Simulation summary

Q: What does HSE06-D3(BJ)//r2SCAN+rVV10 give for the reaction O-H* + HfCp2Me2 → O-Hf(C5H5)2Me* + CH4 (HfCp2Me2 = bis(cyclopentadienyl)dimethylhafnium) on amorphous HfO2 with 6.7 OH per nm² (1.19 nm² cell) (remark: r2SCAN+rVV10 missed its lab check on barriers; one patch of a glass that a learned potential made)?
A: The activation barrier (from the adsorbed state) is 1.03 eV and the transition-state energy (relative to the separated reactants) is -0.48 eV.

Task: estimate the HSE06 on r2SCAN geometries result for an O atom (neighbours In at 2.03 Å (which has 4 O), In at 2.09 Å (5 O), In at 2.17 Å (5 O); 3.52 Å from the defect) at interstitial H (charge -1; as H on metal; nearest metals In at 1.8 Å, In at 2.0 Å, In at 3.1 Å, In at 3.4 Å and In at 3.4 Å) in a-In2O3 (remark: such values missed their lab check; a learned potential made the glass; usually not the lowest form at this charge; includes a lasting rearrangement of the glass).
Answer: quadrupole coupling C_Q of ¹⁷O 5.14 MHz and field-gradient asymmetry η 0.21

Task: estimate the HSE06 ΔSCF on r2SCAN+rVV10 geometries result for a surface O atom (bonded to 2 Al, and to Si of the adsorbate; 0.5 Å above the adsorbate-free surface's top heavy atom) beside reacted SiMe2(NMe2)2 (split into C4H12NSi (on Al and O) and C2H6N (on Al)) on Al2O3(0001) (α phase, clean surface) (adsorbed at an areal density of 0.73/nm²) (remark: its lab check passed, but had no case like this; other products may be lower).
Answer: core-level O 1s binding energy (from the vacuum level of the adsorbate-free surface, calibrated to one measured line) 536.43 eV and core-level O 1s binding-energy shift (relative to the substrate's own line) 1.20 eV

Q: What does r2SCAN with semicore states give for an O atom (bonded to 3 In at 2.05 to 2.18 Å) in amorphous indium gallium zinc oxide with an atomic ratio of In:Ga:Zn = 2:1:1 (defect-free quenched configuration #2) (remark: such values missed their lab check; a learned potential made the glass)?
A: The quadrupole coupling C_Q of ¹⁷O is 3.44 MHz.

Q: What does rev-vdW-DF2 give for an adlayer of dmap on Ni/Si-terminated NiSi(111) (1.54 nm² cell, dmap: 1-dimethylamino-2-propoxide) (remark: not checked against measurements; the surface itself rearranges; a forced packing, past saturation)?
A: The mean formation energy per adsorbate (5.2 per nm², against CH4(g), H2O(g), NH3(g) and H2(g)) is 4.68 eV.

Q: What does r2SCAN on r2SCAN+rVV10 geometries give for a surface O atom (bonded to H and 3 Mg, and to O of the adsorbate; donating 2 H bonds to O; 0.2 Å above the adsorbate-free surface's top heavy atom) beside adsorbed atomic O on OH-terminated MgO(111) with a bridging OH density of 13.1 nm⁻² (adsorbed at an areal density of 1.09/nm²) (remark: at best metastable, as a reacted form is lower)?
A: The Bader charge of O (ground state) is -0.95 e.

Q: What does ωB97M-V/SMD//B3LYP-D4 give for the aqueous cleavage of the Si-N bond of Si(OH)-NH at a corner of the cage Si4(NH)6, whose other corners bear H (a cluster model of silicon nitride) by F⁻ (3 further explicit waters, etchant at 1 mol/L, associative path) (remark: this method missed its lab check)?
A: The Gibbs energy of the product complex relative to the separated reactants (25 °C) is -60.8 kJ/mol.

Q: What does LAK on r2SCAN geometries give for an O atom (bonded to 2 In and 2 Zn at 1.92 to 2.12 Å) in a-InGaZnO4 at a low density of 5.53 g/cm³ (defect-free quenched configuration #2) (remark: such values missed their lab check; a learned potential made the glass)?
A: The quadrupole coupling C_Q of ¹⁷O is -1.40 MHz.

Q: What does rev-vdW-DF2//r2SCAN+rVV10 give for OH adsorbed on hydroxylated wurtzite ZnO(10-10), with 3.0 terminal OH, 3.0 bridging OH and 3.0 H2O per nm² (molecular adsorption, coverage 0.75 nm⁻²) (remark: not checked against measurements; the gap nearly closes, so it's sensitive to the cell and method; at best metastable, as a reacted form is lower in r2SCAN+rVV10)?
A: The adsorption energy (negative if bound) is -1.06 eV.

Task: estimate the PBE0-D3(BJ)//ωB97X-D3(BJ) result for the gas-phase dissociation TaO(OH)3 → TaO(OH)2 + OH (remark: not checked against measurements).
Answer: bond dissociation energy at 0 K 5.39 eV

Q: What does r2SCAN on r2SCAN+rVV10 geometries give for the reaction Si-CH3 + HF → Si-F + CH4 of one molecule with one Si-CH3 bond in porous low-k organosilicate glass (SiCOH) with two methyl groups per three Si atoms (simulated as Si27C18O45H54) (for one 1.84 Å Si–C bond selected for low product energy, attacked Si coordinated by 3 O and 1 C, leaving C by 3 H and 1 Si, at 109°, 111° and 113° to the breaking bond) (remark: barely checked against measurements; the glass is a bond-switching model; probably about 0.2 eV too low, to judge by coupled cluster on molecules)?
A: The transition-state energy (relative to the free gas and the empty glass) is 1.50 eV and the activation barrier (from the molecule's lowest state beside the bond) is 1.58 eV.

Q: What does HSE06 on r2SCAN+rVV10 geometries give for N in place of O at the 180° domain wall on (110) in polar orthorhombic (Pca21) Hf0.5Zr0.5O2 (with the tetragonal pattern reversed and the polar layers in register, cations ordered in planes that alternate along c, charge -1, defect at (0.25, 0.25, 0.25) of the non-polar parent's cell, 4-fold O site, one defect per 74 Å² of wall) (remark: not checked against measurements; uncorrected for its images' field, which can attract the wall)?
A: The binding energy to the wall (positive if they attract) is -0.013 eV and the size of its energy difference between the two domains is 0.026 eV.

Q: What does transition-state theory on r2SCAN-D4//PBE0-D3(BJ) give for the gas-phase reaction Hf(iPr)(NMe2)3 → HfH(NMe2)3 + propene (remark: not checked against measurements)?
A: The log10 of the high-pressure rate constant in s⁻¹ (200 °C) is -1.8, the log10 of the high-pressure rate constant in s⁻¹ (300 °C) is 0.8 and the log10 of the high-pressure rate constant in s⁻¹ (400 °C) is 2.6.

Task: estimate the DFT (r2SCAN) result for a Ga atom (with a share of the trapped electrons; neighbours O at 1.91, 2.03, 2.05 and 2.11 Å; nearest metal Ga at 2.41 Å; 4.09 Å from the defect) at interstitial H (charge -1; as a hydroxyl; nearest metals Ga at 2.5 Å, Ga at 2.6 Å, Ga at 2.6 Å, Ga at 2.7 Å and Ga at 3.0 Å) in amorphous Ga2O3 (remark: not checked against measurements; a learned potential made the glass; metals trap two of the electrons, and in HSE06 such forms are almost never as stable as charge +1; without the cell's charged background, about 0.2 eV higher per unit of positive charge; with the core hole its sign may differ).
Answer: initial-state Ga 1s binding-energy shift (relative to its element's mean in the defect-free film) -0.04 eV and initial-state Ga 1s binding-energy shift (relative to the same atom without the defect) -0.58 eV

Task: estimate the DFT (r2SCAN) result for an O atom (bonded to 2 In and 2 Zn; 2.97 Å from the defect) at an O vacancy (charge 0; the missing O was bonded to 1 In, 1 Ga and 1 Zn; nearest metals Ga at 1.5 Å, Zn at 1.6 Å, In at 2.2 Å, Zn at 3.3 Å and Zn at 3.4 Å) in amorphous In-Ga-Zn oxide (In:Ga:Zn = 2:1:2) (remark: not checked against measurements; a learned potential made the glass; with the core hole its sign may differ).
Answer: initial-state O 1s binding-energy shift (relative to its element's mean in the defect-free film) 0.56 eV and initial-state O 1s binding-energy shift (relative to the same atom without the defect) 0.23 eV

Task: estimate the RPBE result for [1-100]-tilt (11-26) symmetric grain boundary in hexagonal close-packed osmium (remark: not checked against measurements).
Answer: work of separation 4.83 J/m²